Sc4In2N3 (P-3m1) by DFT-r2SCAN → ΔHf -1.55 eV atom⁻¹
PbMnF8 (C2/m) by r²SCAN+rVV10 → incompressibility 28 GPa